At the r2SCAN level, ScTbO3 in R-3 shows a ρ of 6.37 g cm⁻³ and an energy relative to competing phases of 64 meV atom⁻¹.